Ga:MgZnO₂ (Pmc2₁) at [Ga] = 6.6×10²⁰ cm⁻³, i.e. 3.12% of the Mg sites, atomically ordered alloy, neutral dopants on a regular lattice, r2SCAN cell of the dopant-free crystal, SOC off / TASK on r2SCAN geometries (remark: not checked against measurements) / ΔE_V on doping (host-core aligned): -0.014 eV / unfolded weight at the valence band edge E_v: 97 % / gallium character of the valence band edge: 0.0 % / ΔE_CBM (doped minus undoped, host cores aligned): -0.150 eV / unfolded spectral weight of the conduction band minimum: 97 % / percentage contribution of gallium to the conduction band minimum (CBM): 3.0 %
Pmc21 MgZnO₂ doped with 1.3×10^21 cm^-3 In on Mg sites (6.25% substitution), atomically ordered alloy, neutral dopants on a regular lattice, r2SCAN cell of the dopant-free crystal, SOC off / LAK on r2SCAN geometries (remark: not checked against measurements) / ΔE_V on doping (host-core aligned): -0.038 eV / unfolded weight at the valence band edge E_v: 97 % / indium character of the valence band edge: 0.2 % / ΔE_CBM (doped minus undoped, host cores aligned): -0.282 eV / unfolded spectral weight of the conduction band minimum: 94 % / percentage contribution of indium to the conduction band minimum (CBM): 12 %
Si₃Ge:Pb (P-4m2, [Pb] = 3.8×10²⁰ cm⁻³, 3.12% of Ge sites), atomically ordered alloy, neutral dopants on a regular lattice, r2SCAN cell of the dopant-free crystal, SOC off / LAK on r2SCAN geometries (remark: not checked against measurements) / ΔE_V on doping (host-core aligned): 0.039 eV / unfolded weight at the valence band edge E_v: 96 % / lead character of the valence band edge: 3.1 % / ΔE_CBM (doped minus undoped, host cores aligned): -0.026 eV / unfolded spectral weight of the conduction band minimum: 98 % / percentage contribution of lead to the conduction band minimum (CBM): 2.6 %
InAs (F-43m) with F on 3.12% of the As sites (5.6×10²⁰ cm⁻³), periodic array of neutral dopants, at the undoped r2SCAN+rVV10 lattice, site symmetry mm2, no spin-orbit coupling / LAK on r2SCAN geometries (remark: not checked against measurements) / ΔE_V on doping (host-core aligned): -0.067 eV / unfolded weight at the valence band edge E_v: 87 % / fluorine character of the valence band edge: 0.3 % / ΔE_CBM (doped minus undoped, host cores aligned): 0.246 eV / unfolded spectral weight of the conduction band minimum: 77 % / percentage contribution of fluorine to the conduction band minimum (CBM): 0.3 %
sulfur-doped 4H-SiC (P6_3mc) with [S_Si] = 7.6×10²⁰ cm⁻³ (1.56% of that sublattice), periodic array of neutral dopants, hexagonal site beside 4 C, at the undoped r2SCAN lattice, site symmetry m, no SOC / HSE06 on r2SCAN geometries (remark: not checked against measurements; another form is close in energy, and other methods may prefer it) / ΔE_V on doping (host-core aligned): 0.034 eV / unfolded weight at the valence band edge E_v: 88 % / sulfur character of the valence band edge: 3.6 % / ΔE_CBM (doped minus undoped, host cores aligned): -0.025 eV / unfolded spectral weight of the conduction band minimum: 70 % / percentage contribution of sulfur to the conduction band minimum (CBM): 5.6 %
4H-SiC (P63mc) with Se on 2.78% of the C sites (1.3×10²¹ cm⁻³), periodic array of neutral dopants, site beside 4 Si (hexagonal), at the undoped r2SCAN lattice, site symmetry m, no spin-orbit coupling / r²SCAN (remark: not checked against measurements; another form is close in energy, and other methods may prefer it) / ΔE_V on doping (host-core aligned): 0.002 eV / unfolded weight at the valence band edge E_v: 91 % / selenium character of the valence band edge: 7.1 %
Y-doped GaN (P63mc, 1.39% of Ga sites substituted, 6.1×10²⁰ cm⁻³), periodic neutral impurities, r2SCAN lattice of the undoped host, spin-orbit coupling neglected / r²SCAN (remark: not checked against measurements) / ΔE_V on doping (host-core aligned): -0.020 eV / unfolded weight at the valence band edge E_v: 99 % / yttrium character of the valence band edge: 0.5 % / ΔE_CBM (doped minus undoped, host cores aligned): 0.026 eV / unfolded spectral weight of the conduction band minimum: 98 % / percentage contribution of yttrium to the conduction band minimum (CBM): 0.5 %
wurtzite CdS (P63mc) with I on 1.39% of the S sites (2.8×10²⁰ cm⁻³), periodic array of neutral dopants, at the undoped r2SCAN+rVV10 lattice, no spin-orbit coupling / r²SCAN (remark: not checked against measurements) / ΔE_V on doping (host-core aligned): -0.013 eV / unfolded weight at the valence band edge E_v: 98 % / iodine character of the valence band edge: 0.3 % / ΔE_CBM (doped minus undoped, host cores aligned): -0.013 eV / unfolded spectral weight of the conduction band minimum: 99 % / percentage contribution of iodine to the conduction band minimum (CBM): 0.4 %
InP:Sc (F-43m, N_Sc = 3.1×10²⁰ cm⁻³, 1.56% of In sites), periodically repeated neutral impurity, at the pure host's r2SCAN+rVV10 lattice constants, SOC not included / r²SCAN (remark: not checked against measurements) / ΔE_V on doping (host-core aligned): -0.031 eV / unfolded weight at the valence band edge E_v: 97 % / scandium character of the valence band edge: 1.1 % / ΔE_CBM (doped minus undoped, host cores aligned): 0.032 eV / unfolded spectral weight of the conduction band minimum: 98 % / percentage contribution of scandium to the conduction band minimum (CBM): 0.1 %
In₂O₃ in the Ia-3 structure with 1.56% substitution of In by Tl (4.8×10²⁰ cm⁻³), dopants: neutral and periodic, site neighbors: 6 O, lattice: undoped r2SCAN, site symmetry: 2, SOC: off / TASK on r2SCAN geometries (remark: not checked against measurements; another form is close in energy, and other methods may prefer it) / ΔE_V on doping (host-core aligned): 0.004 eV / unfolded weight at the valence band edge E_v: 99 % / thallium character of the valence band edge: 1.0 % / ΔE_CBM (doped minus undoped, host cores aligned): -0.066 eV / unfolded spectral weight of the conduction band minimum: 98 % / percentage contribution of thallium to the conduction band minimum (CBM): 4.1 %
GaP (F-43m) with Sc on 3.12% of the Ga sites (7.7×10²⁰ cm⁻³), periodic array of neutral dopants, at the undoped r2SCAN lattice, no spin-orbit coupling / HSE06 on r2SCAN geometries (remark: not checked against measurements) / ΔE_V on doping (host-core aligned): -0.067 eV / unfolded weight at the valence band edge E_v: 97 % / scandium character of the valence band edge: 2.9 % / ΔE_CBM (doped minus undoped, host cores aligned): -0.094 eV / unfolded spectral weight of the conduction band minimum: 85 % / percentage contribution of scandium to the conduction band minimum (CBM): 18 %
InSb (F-43m) with B on 3.12% of the In sites (4.5×10²⁰ cm⁻³), periodic array of neutral dopants, at the undoped r2SCAN+rVV10 lattice, no spin-orbit coupling / LAK on r2SCAN geometries (remark: not checked against measurements) / ΔE_V on doping (host-core aligned): -0.007 eV / unfolded weight at the valence band edge E_v: 96 % / boron character of the valence band edge: 0.3 % / ΔE_CBM (doped minus undoped, host cores aligned): -0.180 eV / unfolded spectral weight of the conduction band minimum: 86 % / percentage contribution of boron to the conduction band minimum (CBM): 3.3 %
Zn2SnO4 (P4122) with Hf on 6.25% of the Zn sites (1.5×10²¹ cm⁻³), periodic array of neutral dopants, site beside 6 O, at the undoped r2SCAN lattice, site symmetry 2, no spin-orbit coupling / TASK on r2SCAN geometries (remark: not checked against measurements; another form is close in energy, and other methods may prefer it) / ΔE_V on doping (host-core aligned): -0.110 eV / unfolded weight at the valence band edge E_v: 84 % / hafnium character of the valence band edge: 0.2 % / ΔE_CBM (doped minus undoped, host cores aligned): -0.183 eV / unfolded spectral weight of the conduction band minimum: 99 % / percentage contribution of hafnium to the conduction band minimum (CBM): 1.2 %
Zn₂SnO₄ (P₄₁₂₂) with 3.12% of the Zn atoms replaced by W (7.7×10²⁰ cm⁻³), dopants: neutral and periodic, site neighbors: 6 O, lattice: undoped r2SCAN, site symmetry: 2, SOC: off / TASK on r2SCAN geometries (remark: not checked against measurements) / ΔE_V on doping (host-core aligned): -0.027 eV / unfolded weight at the valence band edge E_v: 89 % / tungsten character of the valence band edge: 0.1 % / spin splitting at the top of the valence band (E_minority − E_majority): 0.005 eV / ΔE_CBM (doped minus undoped, host cores aligned): -0.040 eV / unfolded spectral weight of the conduction band minimum: 95 %
diamond (Fd-3m) with As on 1.56% of the C sites (2.8×10²¹ cm⁻³), periodic array of neutral dopants, at the undoped r2SCAN lattice, no spin-orbit coupling / TASK on r2SCAN geometries (remark: not checked against measurements) / ΔE_V on doping (host-core aligned): -0.002 eV / unfolded weight at the valence band edge E_v: 98 % / arsenic character of the valence band edge: 2.2 % / ΔE_CBM (doped minus undoped, host cores aligned): -0.209 eV / unfolded spectral weight of the conduction band minimum: 97 % / percentage contribution of arsenic to the conduction band minimum (CBM): 7.5 %
Pmc21 MgZnO₂ doped with 1.3×10^21 cm^-3 Zr on Zn sites (6.25% substitution), atomically ordered alloy, neutral dopants on a regular lattice, r2SCAN cell of the dopant-free crystal, SOC off / LAK on r2SCAN geometries (remark: not checked against measurements) / ΔE_V on doping (host-core aligned): -0.060 eV / unfolded weight at the valence band edge E_v: 82 % / zirconium character of the valence band edge: 0.1 %